First-principles data

Formula; System; Theory; Mean phonon Γ/ω at 900 K (r2SCAN+U BTE) [%]; Wave-like tunneling fraction of the lattice thermal conductivity at 900 K from the Boltzmann transport equation with r2SCAN+U [%]
trirutile Cr₂WO₆; temperature: 900; Boltzmann equation in r²SCAN+U; 3.43; 9.44